DFT-PBEsol predicts that La4Au3Pb (space group Pmm2) (using the La4Au3Ge cell parameters) has a density of states within about 0.2 eV of the Fermi level of 0.944 states/eV per atom, a shear modulus (Hill average) of 11.65 GPa, a Young's modulus (Hill average) of 33.42 GPa, a Poisson's ratio (Hill average) of 0.435, a longitudinal speed of sound in a polycrystal of 3.088 km/s and a transverse speed of sound in a polycrystal of 1.050 km/s.
rVV10 predicts that SbBS (space group R-3m) (on the lattice of SbBSe) has a density of states within about 0.2 eV of the Fermi level of 0.158 states/eV per atom.